Compound & Space group & Method & Bulk modulus [GPa] \\
\hline
KDyC$_{2}$O$_{6}$ & C2/c, No. 15 & r²SCAN & 64 \\
Au$_2$MnZn$_8$ & Immm & r²SCAN & 101 \\
Co$_2$Mn$_3$S$_8$ & C2/m & r²SCAN & 56 \\
F$_6$GeH$_{10}$N$_4$ & P2$_1$/c & r2SCAN+rVV10 & 30 \\
BiInPt$_5$ & P4/mmm & r²SCAN & 170 \\
Al$_2$AuCo & P4/mmm & r²SCAN & 161 \\
Ba$_2$BiSn$_8$ & P-1 & r²SCAN & 39 \\
As$_6$BaSr$_8$ & R-3 & r2SCAN+rVV10 & 27 \\